Computed values

Compound & Symmetry & Case & Functional & Result \\
\hline
Al3MoNb12 & Pmmm, No. 47 & neutral Nb vacancy (site 5 of 5), calculated in a cell of 32 atoms & r²SCAN+D3(BJ)-ATM & D(E) averaged from about 0.4 eV below to about 0.4 eV above EF 0.914 states/eV per atom \\
PbZrO3 (lead zirconate) & P2_1/c, No. 14 & (100) surface plane, 13.9 Å thin film & HSE06 & surface energy 0.37 J m⁻² \\
Y4GaAsS2 & P2/m & O substituting for S (site 2 of 2), 1 in 8 & MACE-MPA-0 (machine-learned potential) & substitutional energy -0.81 eV \\
Br2I2Pt & C2/m, No. 12 & - & r²SCAN+rVV10 & calculated widest DOS gap near the Fermi level EF 0.376 eV; calculated energy gap between occupied and unoccupied states 0.376 eV \\
F5N2Sb & Immm, No. 71 & - & HSE06+D3 & calculated widest DOS gap near the Fermi level EF 6.342 eV; calculated energy gap between occupied and unoccupied states 6.342 eV \\
Ag3AsS4 (silver thioarsenate) & Pmn2_1, No. 31 & Ag-site vanadium (site 2 of 2), substituted fraction x = 1/12 & r2SCAN & unit cell dimension a 7.762 Å; b 6.986 Å; c-axis length 6.692 Å; average nearest-neighbor distance at the 4-coordinate dopant site 2.187 Å; relative change in mean atomic volume 0.117 % \\
MoCo2Ni & I-4m2 & - & PBEsol & atomic volume 11.3 Å³/atom \\
monoclinic aluminum niobate & - & - & r2SCAN & atomic volume 11.7 Å³/atom \\